At the r2SCAN with spin-orbit coupling, self-consistent level, Cr2PoTe2 (space group C2/c) shows a self-consistent r2SCAN magnetocrystalline anisotropy constant K of 2.52 MJ/m³ and an E_MCA per magnetic atom (self-consistent r2SCAN+SOC) of 1.044 meV.
At the r2SCAN with spin-orbit coupling, self-consistent level, tetragonal Fe5CoGaGe (space group P4/mmm) shows a self-consistent r2SCAN magnetocrystalline anisotropy constant K of -0.16 MJ/m³ and an E_MCA per magnetic atom (self-consistent r2SCAN+SOC) of -0.016 meV.
At the r2SCAN with spin-orbit coupling, self-consistent level, tetragonal Mn5Ir2Ga (space group P-4m2) shows a self-consistent r2SCAN magnetocrystalline anisotropy constant K of 8.60 MJ/m³ and an E_MCA per magnetic atom (self-consistent r2SCAN+SOC) of 1.203 meV.
According to r2SCAN with spin-orbit coupling, self-consistent, NiAs-type FeSb has a self-consistent r2SCAN magnetocrystalline anisotropy constant K of 2.06 MJ/m³ and an E_MCA per magnetic atom (self-consistent r2SCAN+SOC) of 0.475 meV.